Calculated properties

[HSE] tetragonal ScCuSiTe₄ (I4̄): calculated smallest direct gap = 1.967 eV, hole effective mass (harmonic mean over directions) = 1.151 m_e
[BEEF-vdW] monoclinic Ga₂B₂N₂SbAs (Cm): density of states N(E) averaged over approximately EF ± 0.4 eV = 0.094 states/eV per atom, mixing energy relative to GaBNSb and GaBNAs in the P3m1 structure = 21.49 meV/atom
[HISS] monoclinic KCl₂ (C2/m): calculated energy band gap = 5.19 eV
[MACE-MPA-0 (machine-learned potential)] hexagonal Mo₂PtNbS₈ (P6̄m2) (remark: doubtful: it includes the strain energy of another functional's geometry): E_form = -0.63 eV atom⁻¹
[optPBE-vdW] orthorhombic CuPtZr₄ (Cmmm): E_form = -0.45 eV atom⁻¹
[LDA] rhombohedral BiCsSTe (R3m): E_form = -0.85 eV atom⁻¹
[r2SCAN+D3(BJ)] trigonal Mn₂MgO₈ (P3̄m1): unit cell dimension a = 5.552 Å, unit-cell parameter c = 5.526 Å, density ρ = 2.951 g/cc, nearest-neighbor distance averaged over all atoms = 1.629 Å
[GGA-PBEsol] rhombohedral Cu₄CaAs₂ (R3̄m), +6.75% [0001]/[11̄00] shear strain (remark: without LO-TO splitting): ω_max(Γ) = 243 cm^-1